Calculated properties

When the reaction MoCp(CO)2(NO)* → Mo(CO)2(NO)* + (Cp)* on Mo(111) is calculated with harmonic transition-state theory on r2SCAN+rVV10//rev-vdW-DF2 (remark: the same calculation in rev-vdW-DF2 missed its lab check on barriers; an adsorbate's ring lies on the surface, and has nearly left its metal; it probably has a faster way to split), the log10 of the rate constant of the forward reaction in s⁻¹ at 200 °C is 5.5, the log10 of the rate constant of the forward reaction in s⁻¹ at 300 °C is 6.9 and the log10 of the rate constant of the forward reaction in s⁻¹ at 400 °C is 8.0.
We ran LAK on r2SCAN geometries on GaP (F-43m) with Zn on 3.12% of the Ga sites (7.7×10²⁰ cm⁻³) (periodic array of neutral dopants, at the undoped r2SCAN lattice, no spin-orbit coupling) (remark: not checked against measurements) and found that its host-core-aligned shift of the valence band maximum (VBM) with doping is 0.098 eV, its Bloch spectral weight of the VB edge is 97 %, its zinc character of the valence band edge is 2.5 %, its CBM energy of the doped crystal relative to the pristine CBM, after alignment at the host cores is 0.064 eV, its spectral weight PKm(k) of the conduction band edge state is 99 % and its Zn contribution to the conduction band minimum is 0.8 %.
We ran HSE06 on a Ga vacancy near the interface of a SiO2 layer on a GaN(1-100) substrate (3.4 Å into the GaN from interface 2, at a site bonded to 4 N, Fermi level at the VBM of GaN, against α-Ga) (remark: one site in one model; the defect moves or rebonds away from this site; a hybrid's energy for a metal is a doubtful reference; not checked against measurements) and found that its E^f (q = +3) is 5.12 eV and its E^f (q = +2) is 6.01 eV.
When the Pd_Si defect in diamond cubic elemental silicon is calculated with G₀W₀@r2SCAN + r2SCAN relaxation energies (remark: less sure for a partly filled d or f shell; not converged with the cell's size; not checked against measurements), the E(+1/0) - E_VBM is 0.55 eV. In experiments on Si (Fd-3m), the defect level above the valence band is 0.32 eV (for Pd, donor, defect configuration uncertain, Hall effect or DLTS).
We ran r2SCAN+rVV10 on (Y, Al) co-substituted perovskite BaTiO3 (1 Y on Ba sites and 1 Al on Ti sites per 8 formula units) (one quasi-random cell, stress-free) (remark: not checked against measurements) and found that its energy with respect to 0.875 BaTiO3 + 0.125 YAlO3 in their perovskite phases is 199.6 meV per formula unit.
When the band of the O-H stretch of OH bonded to Hf and Si (one mode per cell) at the reacting site before the step Hf-O-H* + Ti(OMe)4 → Hf-O-Ti(OMe)3* + MeOH (earlier: HfCl4 binds at O-H and loses Cl as HCl, then H2O replaces the grafted group's Cl with OH, releasing HCl (three times)) on Q³ α-cristobalite SiO2(101) surface (4.9 SiOH nm⁻²) (1.6 nm² cell) is calculated with r2SCAN+rVV10 (remark: not checked against measurements), the absolute IR intensity A per cell (E-field perpendicular to the surface) is 15 km/mol.
We ran r2SCAN on interstitial Os diffusion in ZrC (zirconium(IV) carbide) in No. 225 and found that its osmium Bader net charge in the minimum-energy state is 0.14 e, its m_Os, lowest-energy state is 0 μ_B, its ground-state relaxation volume is 25.9 Å3, its shortest Os–C interatomic distance in the most stable configuration is 1.95 Å and its shortest Os–Zr interatomic distance in the most stable configuration is 2.24 Å.
When an O atom (bonded to 1 H at 0.98 Å and 2 In at 2.15 to 2.18 Å; bonded to the added H; 5.6 Å into the amorphous In2O3 from the interface) at Al on In's site with added H (charge +3; 4.1 Å into the amorphous In2O3 from the interface) in a stack of HfO2 on In2O3 (both amorphous) is calculated with HSE06 ΔSCF (remark: atoms' shifts narrowly missed their lab check; one small model of the interface; includes a wider rearrangement of the stack), the XPS binding-energy shift of O 1s from the same atom's defect-free value is 2.66 eV.
We ran r2SCAN on an O atom (neighbours Ga at 1.84 Å (which has 4 O), Ga at 1.89 Å (4 O), Ga at 1.96 Å (4 O); 1.68 Å from the defect) at an O vacancy holding two H (charge 0; as two H on metals; the missing O was bonded to 3 Ga; nearest metals Ga at 1.7 Å, Ga at 1.9 Å, Ga at 2.0 Å, Ga at 3.2 Å and Zn at 3.2 Å) in amorphous Ga-Zn oxide (Ga:Zn = 5:1) (remark: not checked against measurements; a learned potential made the glass; includes a lasting rearrangement of the glass; with the core hole its sign may differ) and found that its O 1s BE shift (initial state only) vs. mean O BE of the defect-free film is 1.12 eV and its O 1s BE shift (initial state only, same atom, defective minus pristine) is 1.74 eV.
We ran r2SCAN on a Zn atom (neighbours O at 1.87, 1.94, 1.95 and 2.41 Å; nearest metal Zn at 2.58 Å; 2.34 Å from the defect) at an O vacancy (charge +2; the missing O was bonded to 1 In and 3 Zn; nearest metals Zn at 2.2 Å, In at 2.3 Å, Zn at 2.3 Å, Zn at 2.5 Å and Zn at 3.3 Å) in amorphous In-Zn mixed oxide with a molar In-to-Zn ratio of 1:5 (remark: not checked against measurements; a learned potential made the glass; without the cell's charged background, about 0.2 eV higher per unit of positive charge; with the core hole its sign may differ) and found that its Zn 1s BE shift (initial state only) vs. mean Zn BE of the defect-free film is 0.66 eV and its Zn 1s BE shift (initial state only, same atom, defective minus pristine) is 1.03 eV.
We ran r2SCAN on a nearest-neighbor Nb_Hf–Mg_Hf pair in monoclinic hafnium(IV) oxide in No. 14 (in its lowest form at each charge) (remark: the pair may not be bound; not checked against measurements) and found that its Ω_rel for q = -3 with EF at the valence-band maximum is 6.7 Å3 and its relaxation volume in charge state -3 with the Fermi level at the conduction band minimum is 4.1 Å3.
When the reaction Rh(MeCp)* + O* → Rh* + cyclo[C(CH3)(O)CHCHCHCH]* on Rh(100) is calculated with harmonic transition-state theory on rev-vdW-DF2 (remark: this method missed its lab check on barriers; a ligand is bound by another atom than usual; an adsorbate's ring lies on the surface, and has nearly left its metal; the saddle is only one stage's, and another may be higher; DFT didn't follow the whole path), the log10 of the forward rate constant in site⁻¹ s⁻¹ at 200 °C and unit coverages is -7.1, the log10 of the forward rate constant in site⁻¹ s⁻¹ at 300 °C and unit coverages is -3.6 and the log10 of the forward rate constant in site⁻¹ s⁻¹ at 400 °C and unit coverages is -1.2.